Computed values

ZrCuAl2 in P4/mmm, No. 123 by DFT (LDA) → DOS near EF (about ±0.2 eV) 0.386 states/eV per atom, Fermi velocity averaged over the Fermi surface 5.482 10⁵ m/s
CrB-type niobium monoboride, +1.5% biaxial strain parallel to (010) by DFT-PBEsol → DOS near EF (about ±0.2 eV) 0.233 states/eV per atom, Fermi velocity averaged over the Fermi surface 5.847 10⁵ m/s, E_strain 9.782 meV/atom, average in-plane stress (σxx + σyy)/2 (tensile > 0) 9.127 GPa